First-principles data

With DFT (r2SCAN), we obtain for Ti substituting for Cu at the Σ5 (310)[001] symmetric tilt grain boundary in fcc Cu (one Ti atom per 0.20 nm² of boundary, pulled along its normal at 0 K with the lateral lattice held, 40-site bicrystal 3.6 Å across at its narrowest with boundaries 12 Å apart, strain counted from the clean bicrystal's length, tension positive) (remark: not fully relaxed) a normal traction at 21% strain of 14.2 GPa.